alpha-quartz SiO2 (space group P3221), Ge on Si's site next to Zr on Si's site, charge -1, spin 1/2, about C1 symmetry, nucleus: Zr with 5 O at 1.92 to 2.57 Å, part of the defect, 3.15 Å from the atom with the most spin
functional: PBEsol on HSE06 geometries
remark: a lower, rearranged state exists
e²qQ/h (⁹¹Zr): 70.3 MHz
net spin within the atom's Voronoi cell: 0.005 electrons

m-ZrO₂, zirconium-site iridium, charge +3, spin 2, about C1 symmetry, nucleus: Zr with 7 O at 2.04 to 2.26 Å, 3.23 Å from the atom with the most spin
functional: DD-PBE0 on HSE06 geometries
remark: hardly checked against measurements for such a metal; the isotropic part is numerically unsure by about 3 MHz; the isotropic part lacks core polarization
isotropic component of the ⁹¹Zr hyperfine tensor: -4.75 MHz